## 3C-SiC (F-43m), Al on Si's site, charge -1, no free-carrier scattering, 1e20 defects/cm³
r²SCAN + T-matrix and Boltzmann transport results
remark: this method missed its lab check on dopants that give free carriers; the defect's scattering is probably a little low
average phonon-defect scattering rate at 2 THz due to force-constant changes only: 0.011 ns⁻¹
average phonon-defect scattering rate at 3 THz due to force-constant changes only: 0.053 ns⁻¹
average phonon-defect scattering rate at 4 THz due to force-constant changes only: 0.19 ns⁻¹
average phonon-defect scattering rate at 6 THz due to force-constant changes only: 1.8 ns⁻¹
average phonon-defect scattering rate at 8 THz due to force-constant changes only: 16 ns⁻¹
average phonon-defect scattering rate at 12 THz due to force-constant changes only: 22 ns⁻¹